Calculations on CaIn2PbBr6 in No. 146 (uniaxially strained by -1.5% along [0001]) with PBEsol yield a static dielectric constant κ of 14. With PBEsol, we obtain for Cu3Au-type PtCu3 a cell volume per atom of 12 A^3/atom. With PET-MAD-S 1.6 (machine-learned potential), we obtain for Rb2LiOCl in No. 123 (remark: without LO-TO splitting) a highest-frequency Γ mode without LO–TO splitting of 688 1/cm. Calculations on ZrGeO4 in No. 141 with MACE-MPA-0 (machine-learned potential) yield a ΔH_f of -2.7 eV atom⁻¹. Calculations on Ba3GaO4F in No. 140 with SevenNet-l3i5 (machine-learned potential) yield a stiffness matrix element C44 of 38.99 GPa, a ν_VRH of 0.296, an isotropic aggregate V_P of 4.533 km/s, a polycrystalline shear wave velocity of 2.439 km/s and a θ_D from elastic constants of 310.6 K. Calculations on ordered Mg0.2Zn0.8Se in No. 119 (-4.5% biaxial strain parallel to (001)) with LDA yield a total energy per atom referenced to zero strain of 20.55 meV atom⁻¹ and an average in-plane stress (tensile positive) of -3.461 GPa. With HSE06, we obtain for K2LiInCl6 in No. 164 a calculated VBM–CBM gap of 4.9 eV. With HSE06, we obtain for Al3BP3Sb in P3m1 a lowest zone-center optical phonon frequency (negative if imaginary) of 42.52 1/cm.